According to r²SCAN on r²SCAN+rVV10 geometries, a surface Ge atom (bonded to 3 Ge, and to Cl of the adsorbate; 0.5 Å below the adsorbate-free surface's top heavy atom) beside reacted BCl3 (split into BCl2 (on Ge) and Cl (on Ge)) on Ge(100)-p(2×2) (clean, buckled dimers) (coverage 0.78 per nm²) (remark: other products may be lower) has a Q_Bader of Ge (ground state) of 0.43 e and a Q_Bader of Ge (final state, incl. core-hole charge) of 0.18 e.